Task: estimate the vdW-DF2 result for vanadyl arsenate (VAsO₅) in P4/nmm, tetragonal.
Answer: m_h* (harmonic average over directions) 1.862 m₀

Q: What does optB88-vdW give for LaInSe₂ in Pmn2₁, orthorhombic?
A: The m_h* (harmonic average over directions) is 0.292 m₀.

Q: What does HSE give for BaO3 in Aea2?
A: The incompressibility is 49 GPa.

Q: What does EAM (force field) give for CoAu₃ in R3̄m, rhombohedral?
A: The minimum optical phonon frequency ω_min at the Γ point (imaginary modes negative) is 40.50 1/cm.

Task: estimate the HSE result for Ba2ScO3 in Immm (+1.5% uniaxial strain along [001]).
Answer: cell volume per atom 18.5 Å³ per atom

Task: estimate the rVV10 result for CdSn₂O₂Br₂ in C2/m, monoclinic.
Answer: cell volume per atom 23.1 Å³ per atom

Q: What does r²SCAN give for ordered In₀.₂Ga₀.₂Al₀.₆P in Imm2, orthorhombic ((001)-plane biaxial strain: -1%)?
A: The theoretical direct band gap is 1.908 eV.

Q: What does GGA-PBEsol give for WC-type MoN in P-6m2?
A: The electronic density of states near the Fermi level (within about 0.2 eV) is 0.531 states/eV per atom and the average Fermi velocity is 6.434 10⁵ m/s.